DFT results

6-cation-layer unsupported (112) slab of anatase TiO2 (space group I41/amd), nothing adsorbed on either face
functional: LDA on r²SCAN+rVV10 geometries
remark: not checked against measurements; these methods wrongly put other TiO2 phases below rutile
energy relative to the bulk rutile (P42/mnm) phase: 294.4 meV per cation
energy of the crystal that it was cut from relative to the bulk rutile (P42/mnm) phase: -35.8 meV per cation